Computed values

Within HSE06-D3(BJ), the band of the wag of NH2 bonded to Hf (one mode per cell) at the reacting site after the step O-HfBr3* + NH3 → O-HfBr2(NH2)* + HBr (earlier: HfBr4 binds at O-H and loses Br as HBr) on α-cristobalite SiO2(101) surface with 4.9 single silanol groups per nm² (1.6 nm² cell) (remark: such values missed their lab check in r2SCAN+rVV10; the product may have lower forms; less sure, as it couples to atoms that were held) is found to have a ν̃_harm of 523 cm-1.
Within r2SCAN+rVV10, the band of the antisymmetric Hf-N stretch of N bonded to two C and Hf (mixed with the rock of CH3 bonded to N; skeletal bend at N bonded to two C and Hf; 2 modes per cell) at the reacting site after the step O-H* + Hf(NMe2)4 → O-Hf(NMe2)3* + HNMe2 on (10-10) face of AlN whose topmost Al atoms each carry one OH and whose topmost N atoms each carry one H (0.9 nm² cell) (remark: noisy force constants; the product may have lower forms) is found to have an intensity-weighted average harmonic wavenumber of 527 cm-1 and a harmonic wavenumber after deuteration (H → D) of 460 cm-1.
A gain peak (mostly the symmetric C-H stretch of CH3 bonded to Al) in the infrared difference spectrum (after less before, reacting groups only, field normal to the surface, 20 cm-1 line width) of the step AlMe2(OiPr) → AlMe(OiPr)* + Me* on bare (0001)-oriented Ru (1.0 nm² cell) was studied in r2SCAN+rVV10 (remark: such values missed their lab check in r2SCAN+rVV10; the product may have lower forms), where its ν̃_harm equals 2997 cm-1.
A pair made of a substitutional B impurity at the Si site and a C-on-Si antisite in 4H-carborundum in P6_3mc (4H polytype, charge 0, C1 symmetry, local vibrational mode: the 2nd highest of 5 found about its light atoms, mostly of atoms other than the defect's C and B, in a phonon gap) was studied in RPBE at r2SCAN's lattice (remark: its lab check passed, but had no case like this; further local modes may be missing), where its ν_harm equals 704 cm-1.
Within r2SCAN+rVV10, a loss peak (mostly the N-H stretch of weakly hydrogen-bonded NH bonded to two Si) in the infrared difference spectrum (after less before, reacting groups only, field normal to the surface, 20 cm-1 line width) of the step N-H* + HfCl4 → N-HfCl3* + HCl on (0001)-oriented β-Si3N4 with 6.0 NH2 and 6.0 NH surface species per nm² (1.5 nm² cell) (remark: such values missed their lab check in r2SCAN+rVV10; the product may have lower forms) is found to have a ν̃_harm of 3395 cm-1.
Within HSE06 at r2SCAN's lattice, a pair made of a substitutional Mg impurity at the In site and H in an interstitial position in indium monophosphide (InP) (charge 0, C3v symmetry, local vibrational mode: the highest of 8, mainly a stretch of P-H) (remark: the cell may be too small) is found to have a vibrational wavenumber in the harmonic approximation using a cell with 64 sites and a single k point of 2506 cm-1.
Within r2SCAN+rVV10, the band of the bend of OH bonded to two Al and Ti (mixed with the bend of OH bonded to two Al; the 4th highest in wavenumber of 4 such; one mode per cell) at the reacting site after the step O-SiMe3* + TiCl4 → O-TiCl3* + SiMe3Cl (earlier: SiMe3(NMe2) binds at O-H and loses NMe2 as HNMe2) on hydroxylated α-Al2O3(0001) slab bearing 15.3 bridging OH per square nanometer of surface (1.4 nm² cell) (remark: such values missed their lab check in r2SCAN+rVV10; the product may have lower forms) is found to have a ν̃_harm of 872 cm-1.
The band of the rock of CH3 bonded to Ga (mixed with the bend of SiH bonded to three Si; the 3rd highest in wavenumber of 3 such; one mode per cell) at the reacting site after the step Ga(CH3)3(g) → Ga(CH3)2* + CH3* (at two bonded surface atoms (bare Si and bare Si)) on otherwise H-terminated Si(110) (1.3 nm² cell) was studied in rev-vdW-DF2 (remark: the product may have lower forms), where its ν̃_harm equals 607 cm-1.